| crystal | symmetry | system | functional | remark | result |
|---|---|---|---|---|---|
| GaCu8 | I4/mmm, tetragonal | +2% axial strain along [001] at fixed cross-section | r²SCAN | - | average nearest-neighbor distance 2.526 Å; shortest bond length from Cu to its first coordination sphere 2.513 Å; d_max from Cu to its first coordination shell 2.598 Å |
| Sn2CoNiSr | P4/nmm, tetragonal | biaxially strained by +1% in the (001) plane, cell otherwise fixed | r²SCAN | - | average nearest-neighbor distance 2.729 Å; shortest bond length from Ni to its first coordination sphere 2.585 Å; d_max from Ni to its first coordination shell 2.585 Å |
| CoSr2Ge | R3m, rhombohedral | +2% axial strain along [0001] at fixed cross-section | r²SCAN | - | average nearest-neighbor distance 2.792 Å; shortest bond length from Sr to its first coordination sphere 3.189 Å; d_max from Sr to its first coordination shell 3.191 Å |
| ordered Ga0.6Al0.4P0.8As0.2 | R3m, rhombohedral | biaxially strained by +1.5% in the (0001) plane, cell otherwise fixed | HSE06 | - | average nearest-neighbor distance 2.388 Å; shortest bond length from Ga to its first coordination sphere 2.379 Å; d_max from Ga to its first coordination shell 2.466 Å |
| CdV2S6 | C2/m | on the lattice of MnV2S6 | rev-vdW-DF2 | - | average nearest-neighbor distance 2.311 Å; average distance from the Cd site to its 6 nearest neighbors 2.589 Å |
| Cr5CuSe8 | F-43m, cubic | biaxially strained by +2.4% in the (001) plane, cell otherwise fixed | r²SCAN | - | average nearest-neighbor distance 2.492 Å; shortest bond length from Cr to its first coordination sphere 2.485 Å; d_max from Cr to its first coordination shell 2.595 Å |
| beta-ZrSi | Cmcm | -3% uniaxial strain along [001], other dimensions held | r²SCAN | - | average nearest-neighbor distance 2.553 Å; shortest bond length from Si to its first coordination sphere 2.399 Å; d_max from Si to its first coordination shell 2.921 Å |
| In3Au4Sb3 | P3m1, trigonal | biaxially strained by +2% in the (0001) plane, cell otherwise fixed | r²SCAN | - | average nearest-neighbor distance 2.857 Å; shortest bond length from Au to its first coordination sphere 2.798 Å; d_max from Au to its first coordination shell 3.240 Å |
| Hf3Si4C7 | R3m | on the lattice of Ti3Si4C7 | r²SCAN | - | average nearest-neighbor distance 1.901 Å; average distance from the Hf site to its 4 nearest neighbors 2.057 Å |
| NiCu5Co4 | P2/m, monoclinic | +1.6% axial strain along [100] at fixed cross-section | r²SCAN | - | average nearest-neighbor distance 2.440 Å; shortest bond length from Cu to its first coordination sphere 2.442 Å; d_max from Cu to its first coordination shell 2.590 Å |
| SnLa | Cmcm, orthorhombic | [100]–[010] shear strain: +4.5% | r²SCAN | - | average nearest-neighbor distance 3.186 Å; shortest bond length from La to its first coordination sphere 3.328 Å; d_max from La to its first coordination shell 3.660 Å |
| Ni4FeV | Cmmm, orthorhombic | at the lattice parameters of VFePd4 | GGA-PBEsol | doubtful | average nearest-neighbor distance 2.627 Å; average distance from the Ni site to its 12 nearest neighbors 2.707 Å |
| SnHg5Se5Te | Pmm2, orthorhombic | at the lattice parameters of Hg5ZnSe5Te | r²SCAN | - | average nearest-neighbor distance 2.645 Å; average distance from the Sn site to its 4 nearest neighbors 2.903 Å |
| Pt2Nb | Fd-3m, cubic | at the lattice parameters of NbNi2 | r²SCAN | - | average nearest-neighbor distance 2.516 Å; average distance from the Pt site to its 6 nearest neighbors 2.380 Å |
| AlRu2Y3 | P4/mmm, tetragonal | at the lattice parameters of Y3Ru2In | GGA-PBEsol | - | average nearest-neighbor distance 2.964 Å; average distance from the Al site to its 14 nearest neighbors 3.331 Å |
| ordered Pd4Ga3Sn0.5Ge0.5 | R3, rhombohedral | biaxially strained by +1% in the (0001) plane, cell otherwise fixed | r²SCAN | - | average nearest-neighbor distance 2.572 Å; shortest bond length from Pd to its first coordination sphere 2.550 Å; d_max from Pd to its first coordination shell 3.161 Å |
| OsK2O2F4 | C2/m, monoclinic | - | HSE06 | doubtful: two programs disagree under PBEsol | average nearest-neighbor distance 2.092 Å; lattice parameter a 9.856 Å; lattice constant b 6.018 Å; c-axis lattice parameter 4.730 Å; average distance from the Os site to its 2 nearest neighbors 1.730 Å |
| ordered Cs2Zn0.5Cd0.5SbH | Pm, monoclinic | +1% axial strain along [001] at fixed cross-section | HSE06 | - | average nearest-neighbor distance 2.605 Å; shortest bond length from Cd to its first coordination sphere 1.870 Å; d_max from Cd to its first coordination shell 1.870 Å |
| Co2Ru2NbZr | Imm2, orthorhombic | at the lattice parameters of TiNbRu2Co2 | r²SCAN | - | average nearest-neighbor distance 2.547 Å; average distance from the Zr site to its 16 nearest neighbors 2.895 Å |
| Ga4Se3S | P63mc | +2.4% uniaxial strain along [1-100], other dimensions held | r2SCAN+D3(BJ) | - | average nearest-neighbor distance 2.426 Å; shortest bond length from Se to its first coordination sphere 2.452 Å; d_max from Se to its first coordination shell 2.469 Å |
| PbGeAl2F10 | C2, monoclinic | at the lattice parameters of PbGeGa2F10 | GGA-PBEsol | - | average nearest-neighbor distance 1.889 Å; average distance from the Al site to its 6 nearest neighbors 1.863 Å |
| ordered Cs0.5Rb0.5CaSb | P4mm, tetragonal | at the lattice parameters of CsRbCa2Bi2 | HSE06 | - | average nearest-neighbor distance 3.475 Å; average distance from the Sb site to its 4 nearest neighbors 3.207 Å |
| Ga3NAs2 | I-4m2 | +1.6% biaxial strain in the (001) plane, other dimensions held | r²SCAN | - | average nearest-neighbor distance 2.273 Å; shortest bond length from As to its first coordination sphere 2.414 Å; d_max from As to its first coordination shell 2.417 Å |
| In4Sc | P2_1/m, monoclinic | at the lattice parameters of YIn4 | GGA-PBEsol | - | average nearest-neighbor distance 3.168 Å; average distance from the Sc site to its 12 nearest neighbors 3.238 Å |
| Pt2TiSi6 | P-3m1, trigonal | at the lattice parameters of TiNi2Si6 | r²SCAN | - | average nearest-neighbor distance 2.392 Å; average distance from the Pt site to its 8 nearest neighbors 2.399 Å |
| YAlN2 | C2/m | on the lattice of YScN2 | r²SCAN | - | average nearest-neighbor distance 2.167 Å; average distance from the Al site to its 6 nearest neighbors 2.283 Å |
| AlGa2PTe3 | Cm, monoclinic | at the lattice parameters of Ga2AlPSe3 | r²SCAN | - | average nearest-neighbor distance 2.394 Å; average distance from the Te site to the atoms in its nearest-neighbour shell 2.538 Å |
| ZrS2 | P21/m | on the lattice of CmS2 | GGA-PBEsol | - | average nearest-neighbor distance 2.727 Å; average distance from the Zr site to its 9 nearest neighbors 2.829 Å |
| ordered PbTe0.75Se0.25 | Pm-3m, cubic | at the lattice parameters of Sn4Te3Se | GGA-PBEsol | - | average nearest-neighbor distance 3.094 Å; average distance from the Pb site to its 6 nearest neighbors 3.094 Å |
| Re5Si | Cmmm, orthorhombic | at the lattice parameters of Re5Ga | GGA-PBEsol | - | average nearest-neighbor distance 2.680 Å; average distance from the Si site to its 12 nearest neighbors 2.749 Å |
| ordered W0.5Mo0.5Ni | P4/mmm, tetragonal | at the lattice parameters of WMoRu2 | r²SCAN | - | average nearest-neighbor distance 2.728 Å; average distance from the Ni site to its 12 nearest neighbors 2.750 Å |
| MnLaSb2 | P4/nmm, tetragonal | at the lattice parameters of YMnSb2 | GGA-PBEsol | - | average nearest-neighbor distance 2.850 Å; average distance from the La site to its 12 nearest neighbors 3.237 Å |